First-principles data

a (100)-oriented quadruple perovskite PrCu3Ru4O12 surface (PrCu3O4-terminated, with 2 O beneath and, on the other side, terminated by 2 O, with 2 O and 4 Ru beneath) was studied in r²SCAN, where its mean surface energy γ equals 1.47 J/m2 and its mean direction-averaged surface stress (tensile positive) equals 0.6 N/m.
Within r²SCAN, a (110)-oriented orthorhombic Ta2As surface [#58] (Ta2As-terminated, with Ta beneath and, on the other side, As-terminated, with Ta beneath) is found to have a mean surface energy γ of 1.92 J/m2 and a mean direction-averaged surface stress (tensile positive) of 3.0 N/m.
Within r²SCAN, the (001) surface of FeNi3 [C2/m] (ending in Ni over Ni and Fe and, on the other side, ending in Ni over Fe) is found to have a mean surface energy γ of 2.60 J/m2 and a mean direction-averaged surface stress (tensile positive) of 1.7 N/m.
Within r²SCAN, the (0001) surface of NdNiAl [P-62m] (ending in Ni2Al3 over Nd3Ni and, on the other side, ending in Nd3Ni over Ni2Al3) is found to have a mean surface energy γ of 1.56 J/m2 and a mean direction-averaged surface stress (tensile positive) of 0.7 N/m.
a (001)-oriented tetragonal MgRh3Al2 surface [#123] (Mg-terminated, with Rh beneath and, on the other side, Rh-terminated, with Al beneath) was studied in r²SCAN, where its mean surface energy γ equals 2.00 J/m2 and its mean direction-averaged surface stress (tensile positive) equals 0.9 N/m.
The (110) surface of Mg2Rh3Zn [Cmmm] (ending in Rh over Mg, Rh and Zn and, on the other side, ending in Mg over Rh and Zn) was studied in r²SCAN, where its mean surface energy γ equals 1.90 J/m2 and its mean direction-averaged surface stress (tensile positive) equals 1.5 N/m.
Within r²SCAN, the (110) surface of V5Si [Cmmm] (ending in Si over V and, on the other side, ending in V over V and V) is found to have a mean surface energy γ of 2.78 J/m2 and a mean direction-averaged surface stress (tensile positive) of 2.0 N/m.
a (10-11)-oriented hexagonal Th5Bi3 surface [#193] (Bi-terminated, with Th beneath and, on the other side, terminated by 2 Th, with Bi beneath) was studied in r²SCAN+rVV10, where its mean surface energy γ equals 1.13 J/m2 and its mean direction-averaged surface stress (tensile positive) equals 1.1 N/m.
Within r²SCAN+rVV10, a (101)-oriented tetragonal ordered CuGa0.5Al0.5Te2 surface [#82] (Te-terminated, with Ga beneath and, on the other side, Cu-terminated, with Te, Cu, Te and Al beneath) is found to have a mean surface energy γ of 0.55 J/m2 and a mean direction-averaged surface stress (tensile positive) of 0.3 N/m.
The (001) surface of GdAu2Si2 [I4/mmm] (ending in 2 Au over Si and, on the other side, ending in Si over Gd) was studied in r²SCAN, where its mean surface energy γ equals 1.35 J/m2 and its mean direction-averaged surface stress (tensile positive) equals 1.4 N/m.
Within r²SCAN, a (100)-oriented orthorhombic ordered Sr0.5Ca0.5PdSn2 surface [#38] (Sn-terminated, with CaPd beneath and, on the other side, Sn-terminated, with SrPd beneath) is found to have a mean surface energy γ of 0.76 J/m2 and a mean direction-averaged surface stress (tensile positive) of 1.6 N/m.
a (211)-oriented cubic Pd3Bi2S2 surface [#199] (Pd-terminated, with S beneath and, on the other side, S-terminated, with Bi beneath) was studied in r²SCAN, where its mean surface energy γ equals 0.66 J/m2 and its mean direction-averaged surface stress (tensile positive) equals 0.3 N/m.
Within r²SCAN, a (001)-oriented tetragonal LaIrPtAl2 surface [#129] (terminated by a half layer of La, with Al beneath and, on the other side, terminated by a half layer of La, with Pt beneath) is found to have a mean surface energy γ of 1.57 J/m2 and a mean direction-averaged surface stress (tensile positive) of 1.3 N/m.
Within r²SCAN+rVV10, a (0001)-oriented rhombohedral Sb8Te9 surface [#166] (Sb-terminated, with Sb beneath and, on the other side, Te-terminated, with Sb, Te, Sb, Te, Te, Sb, Te, Sb, Te and Te beneath) is found to have a mean surface energy γ of 0.21 J/m2 and a mean direction-averaged surface stress (tensile positive) of 0.7 N/m.
Within r²SCAN+rVV10, a (110)-oriented cubic ordered Mg0.75Hg0.25Se surface [#215] (MgHgSe2-terminated, with Mg2Se2 beneath and, on the other side, Mg2Se2-terminated, with MgHgSe2 beneath) is found to have a mean surface energy γ of 0.55 J/m2, an offset of occupied surface levels above the VB edge of 0.15 eV and a mean direction-averaged surface stress (tensile positive) of 0.2 N/m.
a (012)-oriented monoclinic Fe3CoB4 surface [#6] (terminated by 2 B, with FeCo beneath and, on the other side, terminated by 2 B, with 2 Fe beneath) was studied in r²SCAN, where its mean surface energy γ equals 2.13 J/m2 and its mean direction-averaged surface stress (tensile positive) equals 4.2 N/m.